Simulation summary

r2SCAN meta-GGA predicts that a-InGaZnO (In:Ga:Zn = 1:1:2) with one O atom replaced by N (EF = EC, relative to ½N2 and ½O2, O site bonded in the pristine host to Zn at 1.96, 1.97 and 2.12 Å and In at 2.17 Å) (remark: a learned potential made the glass; not checked against measurements, and a related check on crystals missed; one site in one model) has a charged-state formation energy (q = -1) of 3.99 eV. RPBE//rev-vdW-DF2 predicts that cyclo[C(CH2CH3)(SiCl2)CHCHCHCH] adsorbate on the Ru/Si-terminated (110) facet of RuSi (CsCl type) (remark: the same calculation in rev-vdW-DF2 missed its lab check) has a formation energy w.r.t. CH4(g) + SiH4(g) + HCl(g) + H2(g) of 6.79 eV. rev-vdW-DF2 predicts that AlH(CH3)2F adsorbed on Al/Rh-terminated RhAl(110) (remark: this method missed its lab check; a pose with a barely broken bond is lower; some starts fell apart, so it may be short-lived) has a formation energy ΔEf with respect to solid aluminum and gaseous CH4, HF and H2 of -1.92 eV. RPBE//rev-vdW-DF2 predicts that Ti(CH3C(CH3)O) adsorbed on Si-terminated C54-TiSi2(111) (remark: the same calculation in rev-vdW-DF2 missed its lab check) has a formation energy ΔEf with respect to solid titanium and gaseous CH4, H2O and H2 of 1.69 eV.